Bi<sub>3</sub>In<sub>3</sub>Sr<sub>2</sub> (Pmmm, #47) / r2SCAN+rVV10 / field gradient Vzz (Sr): 0.96 ×10²¹ V/m² / field gradient's asymmetry (Sr): 0.61 / quadrupole coupling size (Sr): 7.09 MHz / highest NQR line (Sr): 1.15 MHz
CeLiCs<sub>2</sub>Cl<sub>6</sub> (Fm-3m, #225) / r2SCAN+U / magnetisation: 0.038 T
Ta<sub>6</sub>Mn<sub>2</sub>Zn<sub>3</sub>O<sub>20</sub> (P1, #1) / r2SCAN+U / mean Bader charge (Zn): 1.39 e / mean Bader charge (Mn): 1.58 e / mean Bader charge (Ta): 3.03 e / mean Bader charge (O): -1.28 e
Ga<sub>3</sub>AgHf<sub>2</sub> (Cm, #8) / r²SCAN / reflectance (450 nm): 49 % / reflectance (550 nm): 49 % / reflectance (633 nm): 50 % / reflectance (650 nm): 50 %
PtSi3P2 (P1) / r²SCAN / elastic constant (C11): 208 GPa / elastic constant (C12): 79.2 GPa / elastic constant (C13): 99.8 GPa / elastic constant (C22): 280 GPa / elastic constant (C23): 62.7 GPa / elastic constant (C33): 235 GPa
Sc<sub>2</sub>TlF<sub>7</sub> (Cmmm, #65) / r2SCAN shifted to the HSE06 gap / refractive index at 589 nm (along a): 1.66 / refractive index at 589 nm (along b): 1.65 / refractive index at 589 nm (along c): 1.64
K2TlGdI6 (C2) / HSE / calculated band gap: 3.93 eV
Ti6TaIn (R-3m) / r²SCAN / states at the Fermi level per eV per atom of its element (Ti 3d): 0.96 / states at the Fermi level per eV per atom of its element (Ta 5d): 0.88 / states at the Fermi level per eV per atom of its element (In 5s): 0.023 / states at the Fermi level per eV per atom of its element (In 5p): 0.31
Rb2LiNp3O12 (R-3m) / r²SCAN / electron mass (in the ab plane): 27 m_e
Y4CuTeSe2 (P2/m) / r2SCAN+rVV10 / formation energy: -1.44 eV/atom
La2NiAuN (P4/mmm) / r²SCAN / magnetisation: 0.091 T / spin polarisation at Fermi level: -24 %
Cu<sub>4</sub>CaSr<sub>2</sub>O<sub>8</sub> (Cmmm, #65) / r²SCAN / mean Bader charge (Sr): 1.62 e / mean Bader charge (Ca): 1.58 e / mean Bader charge (Cu): 1.16 e / mean Bader charge (O): -1.18 e